{"compound": "ordered CdS0.25Se0.75", "space_group": "R3m, no. 160", "system": "under biaxial strain of -1% in the (0001) plane", "method": "HISS", "calculated E_gap [eV]": 1.9}
{"compound": "Ba2Ru", "space_group": "P63mc, no. 186", "method": "GGA-PBEsol", "calculated E_gap [eV]": 0.0}
{"compound": "InAlPSb", "space_group": "Pmm2", "system": "-3% biaxial strain in the (001) plane, other dimensions held", "method": "HSE", "calculated E_gap [eV]": 0.9}
{"compound": "NaLaVO4", "space_group": "P4/nmm", "system": "-2.25% uniaxial strain along [001]", "method": "HSE12", "remark": "not the ground state", "calculated E_gap [eV]": 3.3}
{"compound": "RhPt3", "space_group": "I4/mmm, no. 139", "method": "HSE12s", "calculated E_gap [eV]": 0.0}
{"compound": "Ba2SrV2O8", "space_group": "R-3m, no. 166", "method": "HSE", "calculated E_gap [eV]": 5.5}
{"compound": "CdSnSeO6", "space_group": "P312, no. 149", "method": "GW (G₀W₀@r²SCAN)", "calculated E_gap [eV]": 3.2}
{"compound": "Pb3Hg2ZnS6", "space_group": "P3m1, no. 156", "method": "r²SCAN", "calculated E_gap [eV]": 0.8}